{"formula": "Cd3H4O5", "sg": "P-3m1", "xc": "PBEsol+D3", "remark": "doubtful", "mh* (harmonic average over directions) [m_e]": 1.052}
{"formula": "cubic Na3SbS4", "xc": "DFT-r2SCAN", "mh* (harmonic average over directions) [m_e]": 0.998}
{"formula": "Ge3C5", "sg": "P-43m", "xc": "GFN1-xTB (tight binding)", "mh* (harmonic average over directions) [m_e]": 0.578, "Hill shear modulus [GPa]": 142.4, "modulus of elasticity (Hill average) [GPa]": 349.9, "C11 [GPa]": 367.4, "C12 [GPa]": 138.8}
{"formula": "Sc5InN6", "sg": "P2/m", "case": "+1.6% (001) biaxial strain", "xc": "DFT-PBEsol", "mh* (harmonic average over directions) [m_e]": 0.423, "strain energy Es [meV atom⁻¹]": 8.133, "avg. in-plane stress (+ = tension) [GPa]": 7.171}